rev-vdW-DF2 + harmonic transition-state theory predicts that B out-diffusion at Si-terminated ZrSi2(021) (axes c < a < b, 1.6 B atoms/nm², from its most stable site 2.58 to 5.16 Å deep to that up to 2.58 Å deep) (remark: not checked against measurements; metastable, as a structure with a displaced host atom lies lower; the saddle leads to a state with a displaced host atom) has a log10 of the rate constant in s⁻¹ (200 °C) of 6.1, a log10 of the rate constant in s⁻¹ (300 °C) of 7.2 and a log10 of the rate constant in s⁻¹ (400 °C) of 8.0.
transition-state theory on r²SCAN+rVV10 gives the reaction Si-C + CH3OH → Si-OCH3 + H-C of one molecule with one Si-C bond in a-SiC:H (42 at.% H, Si40C44H60) (at one 1.88 Å bond picked as typical, with the attacked Si bonded to 3 C and 1 Si, and the leaving C to 2 H and 2 Si at angles of 101°, 113° and 116° to the bond) (remark: not checked against measurements; the glass is a bond-switching model; may be several orders of magnitude too high; no tunnelling or back reaction) a log10 of the rate constant in s⁻¹ (once the molecule is beside the bond, 25 °C) of -35.8 and a log10 of the rate per bond in s⁻¹ (in equilibrium with the gas at 1 bar, 25 °C) of -45.0.
transition-state theory on r²SCAN+rVV10 predicts that the reaction Si-O + HBr → Si-Br + H-O of one molecule with one Si-O bond in amorphous La2Si2O7 (at one 1.66 Å bond picked for a low transition state, with the attacked Si bonded to 4 O, and the leaving O to 2 Si at an angle of 123° to the bond) (remark: not checked against measurements; a learned potential made the glass; other bonds change too; the search is unsure in glasses with a metal; the highest of 2 saddles; the molecule is no longer intact at the start; rough, as the saddle's unstable mode wasn't resolved; no tunnelling or back reaction) has a log10 of the rate constant in s⁻¹ (once the molecule is beside the bond, 400 °C) of 9.3 and a log10 of the rate constant in s⁻¹ (once the molecule is beside the bond, 900 °C) of 10.9.
transition-state theory on r²SCAN+rVV10 predicts that the reaction Ti-O + CH3OH → Ti-OCH3 + H-O of one molecule with one Ti-O bond in TiO2 with an amorphous structure (one scissile bond of 2.08 Å selected for a low-lying transition state, with 5 O around the target Ti and 2 Ti around the leaving O, whose other bond is at 143° to it) (remark: not checked against measurements; a learned potential made the glass; other bonds change too; the search is unsure in glasses with a metal; the attacked bond doesn't fully break; no tunnelling or back reaction) has a log10 of the rate constant in s⁻¹ (once the molecule is beside the bond, 400 °C) of 12.1, a log10 of the rate per bond in s⁻¹ (in equilibrium with the gas at 1 bar, 400 °C) of 2.6, a log10 of the rate constant in s⁻¹ (once the molecule is beside the bond, 900 °C) of 12.4 and a log10 of the rate per bond in s⁻¹ (in equilibrium with the gas at 1 bar, 900 °C) of 3.0.
transition-state theory on r²SCAN+rVV10 gives the reaction Al-O + H2 → Al-H + H-O of one molecule with one Al-O bond in amorphous LaAlO3 (at one 1.76 Å bond picked as typical, with the attacked Al bonded to 4 O, and the leaving O to 2 Al and 1 La at angles of 113° and 125° to the bond) (remark: not checked against measurements; a learned potential made the glass; other bonds change too; may be several orders of magnitude too high; the search is unsure in glasses with a metal; includes the molecule's move from another atom, where it may react more easily; the attacked bond doesn't fully break; no tunnelling or back reaction) a log10 of the rate constant in s⁻¹ (once the molecule is beside the bond, 25 °C) of -6.9.
transition-state theory on r²SCAN+rVV10 gives the reaction Nb-O + HF → Nb-F + H-O of one molecule with one Nb-O bond in amorphous Nb2O5 (at one 1.83 Å bond picked as typical, with the attacked Nb bonded to 5 O, and the leaving O to 2 Nb at an angle of 136° to the bond) (remark: not checked against measurements; a learned potential made the glass; other bonds change too; the search is unsure in glasses with a metal; the attacked bond doesn't fully break; a higher saddle may lie on the way; no tunnelling or back reaction) a log10 of the rate constant in s⁻¹ (once the molecule is beside the bond, 400 °C) of 5.7, a log10 of the rate per bond in s⁻¹ (in equilibrium with the gas at 1 bar, 400 °C) of 3.1, a log10 of the rate constant in s⁻¹ (once the molecule is beside the bond, 900 °C) of 8.4 and a log10 of the rate per bond in s⁻¹ (in equilibrium with the gas at 1 bar, 900 °C) of 4.2.
rev-vdW-DF2 + harmonic transition-state theory predicts that inward migration of hydrogen at the stepped (10-15) surface of ruthenium (surface → subsurface (0–2.15 Å) step for the most weakly bound of 9.9 H nm⁻² (10/cell), between the most stable sites of each, other adatoms on the surface, no tunneling) (remark: not checked against measurements) has a log10 of the rate constant in s⁻¹ (200 °C) of 0.2, a log10 of the rate constant in s⁻¹ (300 °C) of 2.4 and a log10 of the rate constant in s⁻¹ (400 °C) of 4.0.
BEEF-vdW + harmonic transition-state theory on rescaled rev-vdW-DF2 geometries and vibrations gives fluorine ingress at the (111) face of molybdenum (weakest-bound F_ads of 3 per cell (5.8 atoms nm⁻²), starting in the first 2.15 Å below the surface and ending 2.15–4.3 Å below it, both at minimum-energy sites, coadsorbates staying on the surface) (remark: not checked against measurements) a log10 of the rate constant in s⁻¹ (200 °C) of 9.1, a log10 of the rate constant in s⁻¹ (300 °C) of 9.7 and a log10 of the rate constant in s⁻¹ (400 °C) of 10.1.
transition-state theory on r²SCAN+rVV10 gives the reaction As-As + HCl → As-Cl + H-As of one molecule with one As-As bond in amorphous As2Se3 (at one 2.48 Å bond picked as typical, with the attacked As bonded to 2 Se and 1 As, and the leaving As to 2 Se and 1 As at angles of 97° and 102° to the bond) (remark: not checked against measurements; a learned potential made the glass; may be several orders of magnitude too high; the attacked bond doesn't fully break; no tunnelling or back reaction) a log10 of the rate constant in s⁻¹ (once the molecule is beside the bond, 25 °C) of -8.4 and a log10 of the rate per bond in s⁻¹ (in equilibrium with the gas at 1 bar, 25 °C) of -12.5.
BEEF-vdW + harmonic transition-state theory on rescaled rev-vdW-DF2 geometries and vibrations predicts that inward diffusion of oxygen at the Al-terminated (110) face of γ-TiAl (indices of the four-atom cell, the most weakly bound atom of an adsorbed layer of 10.2 O atoms/nm² (7 per cell), with the others left on the surface, from its most stable site up to 2.15 Å deep to that 2.15 to 5 Å deep) (remark: not checked against measurements; metastable, as a structure with another adatom moved lies lower) has a log10 of the rate constant in s⁻¹ (200 °C) of -2.2, a log10 of the rate constant in s⁻¹ (300 °C) of 0.5 and a log10 of the rate constant in s⁻¹ (400 °C) of 2.3.
rev-vdW-DF2 + harmonic transition-state theory gives F out-diffusion at Si-terminated NiSi2(111) (θ_F = 5.9 nm⁻² (3 atoms/cell), least-bound atom, IS: lowest minimum at depth 2.58–5.16 Å, FS: lowest subsurface minimum at depth ≤ 2.58 Å, rest of the adlayer still adsorbed) (remark: not checked against measurements; a whole plane shifted sideways, so it may depend on the slab's size) a log10 of the rate constant in s⁻¹ (200 °C) of 3.9, a log10 of the rate constant in s⁻¹ (300 °C) of 5.4 and a log10 of the rate constant in s⁻¹ (400 °C) of 6.4.
RPBE + harmonic transition-state theory on rescaled rev-vdW-DF2 geometries and vibrations gives outward diffusion of F at the Sc-terminated ScSi(010) surface (axes c < a < b, the most weakly bound atom of an adsorbed layer of 10.3 F atoms/nm² (6 per cell), with the others left on the surface, from its most stable site 2.15 to 4.3 Å deep to that up to 2.15 Å deep) (remark: not checked against measurements; a whole plane shifted sideways, so it may depend on the slab's size; the saddle leads to a state with a displaced host atom; the saddle leads to a state with another adatom moved) a log10 of the rate constant in s⁻¹ (200 °C) of 3.6, a log10 of the rate constant in s⁻¹ (300 °C) of 5.3 and a log10 of the rate constant in s⁻¹ (400 °C) of 6.4.